{"formula": "4H-silicon carbide", "case": "C-Sc pair (C_i–Sc_Si), 4H polytype, charge 0, spin 1/2, on the quasi-cubic site of Si, about Cs symmetry, nucleus: C with 4 Si at 1.87 to 1.89 Å, 3.01 Å from the atom with the most spin, mean of 2 alike", "xc": "r²SCAN on HSE06 geometries", "remark": "in a test radical the isotropic part was over 25% off the all-electron value", "isotropic ¹³C hyperfine coupling a [MHz]": 16.6, "axial ¹³C hyperfine coupling b (A∥ = a + 2b) [MHz]": 2.09}